DFT results

Zn-Ti co-doped wurtzite GaN with 8.33% Zn and 8.33% Ti on the cation sites, (0001) epitaxial film, 0% biaxial strain, alloy modeled by one Ga₄₀Zn₄Ti₄N₄₈ SQS, polarization reversal of 48 formula units along the lowest path found without constraints
functional: PBEsol
remark: not checked against measurements
activation barrier for ferroelectric switching: 98.6 meV per formula unit